Tl4CeU3S12 in Im-3m by r²SCAN+rVV10 => net magnetic moment μ 0.00 Bohr magnetons per atom
Gd2 Ge3 Zn6 in #189 by r2SCAN => net magnetic moment μ 0.00 Bohr magnetons per atom
Ba4 Cu1 Ga4 in #137 by r2SCAN => net magnetic moment μ 0.10 Bohr magnetons per atom
Ni7 Pt3 in #25 by r2SCAN => net magnetic moment μ 0.66 Bohr magnetons per atom
Fe1 O8 P2 Zn2 in #2 by r²SCAN+U => net magnetic moment μ 0.31 Bohr magnetons per atom
Ra2YbMoO6 in R-3m by r²SCAN+U => net magnetic moment μ 0.00 Bohr magnetons per atom
Na4LiOsO6 in C2/m by r2SCAN => net magnetic moment μ 0.00 Bohr magnetons per atom
CePtSn in Pnma by r2SCAN => net magnetic moment μ 0.00 Bohr magnetons per atom
O8 Ra2 V3 Y1 in #65 by r²SCAN+U => net magnetic moment μ 0.00 Bohr magnetons per atom
TlBiCoF6 in P3 by r²SCAN+U => net magnetic moment μ 0.33 Bohr magnetons per atom
O1 P1 Pu1 Zn1 in #166 by r2SCAN => net magnetic moment μ 0.00 Bohr magnetons per atom
Cu1 Sr4 in #221 by r2SCAN => net magnetic moment μ 0.03 Bohr magnetons per atom
Co1 Ir4 Rh4 in #139 by r2SCAN => net magnetic moment μ 0.00 Bohr magnetons per atom
NaPaI4 in C2/m by r²SCAN+rVV10 => net magnetic moment μ 0.33 Bohr magnetons per atom
Ag1 Au1 Pd6 in #12 by r2SCAN => net magnetic moment μ 0.18 Bohr magnetons per atom
Ba7AgSb2O2 in I4/mmm by r²SCAN+rVV10 => net magnetic moment μ 0.00 Bohr magnetons per atom